Simulation summary

Task: estimate the LDA result for the (110) surface of Ti3MoCu2 (space group P4/mmm) (4.4 Å film).
Answer: calculated bandgap energy 0.0 eV

Q: What does r²SCAN give for Ti4CuTe8 (space group No. 216)?
A: The calculated bandgap energy is 0.0 eV.

Q: What does HISS give for Bi2CuO4 (space group I4/mmm)?
A: The calculated bandgap energy is 0.0 eV.
As measured, Bi2CuO4 (P4/ncc) has a band gap of 1.48 eV.

Q: What does HSE give for Pt2NiCu3(110) surface (space group No. 12) (10.1 Å thick layer)?
A: The calculated bandgap energy is 0.0 eV.

Q: What does HSE give for Sr2CuO2Br (space group No. 166)?
A: The calculated bandgap energy is 4.1 eV.

Task: estimate the LAK result for BaGa2O4 (space group No. 182).
Answer: calculated bandgap energy 3.7 eV

Q: What does HSE give for the (110) surface of Mn2FeSn (space group F-43m) (6.3 Å film)?
A: The calculated bandgap energy is 0.0 eV.

Q: What does HSE give for ordered HfTa0.5Nb0.5Ge (space group No. 71)?
A: The calculated bandgap energy is 0.0 eV.